| crystal | symmetry | case | theory | surface energy [J/m²] |
|---|---|---|---|---|
| HfAu2Zn | Fm-3m | (110) surface, 9.2 Å film | GGA-PBEsol | 1.48 |
| Heusler MgNi2In | - | (1 1 0) slab, 6.5 Å thick film | PET-MAD-S 1.6 (machine-learned potential) | 1.29 |
| Ni2In3 | P-3m1 | (11-20) surface, 4.4 Å film | GGA-PBEsol | 1.10 |
| Zr3PtNi2Zn3 | P-62m | (10-10) surface, 12.0 Å film | SevenNet-0 (machine-learned potential) | 1.67 |